First-principles data

crystal  symmetry  system  functional  atomic volume [Å3/atom]
HgSeTeZn  Pmm2, #25  (100) biaxial strain, ε = +1%  Stillinger-Weber (force field)  28.2